Calculated properties

Q: What does PET-OMAD-S (machine-learned potential) give for ordered In₀.₅Ga₀.₅Sb [No. 156] (remark: without LO-TO splitting)?
A: The top optical phonon is 197 cm-1.

Task: estimate the GGA-PBEsol result for Ba2TiZrO6 [P4/mmm] (at 3 GPa).
Answer: volume 13.4 Å³/atom